DFT results

## Cu(iPr-amd) adsorbed on Al/Cu-terminated θ-CuAl2(101), iPr-amd: N,N'-diisopropylacetamidinate
detailed balance with unit sticking on RPBE//rev-vdW-DF2 results
remark: the same calculation in rev-vdW-DF2 missed its lab check on binding energies
log10 k_des (s⁻¹) at 200 °C: -7.1
log10 k_des (s⁻¹) at 300 °C: -2.4
log10 k_des (s⁻¹) at 400 °C: 0.9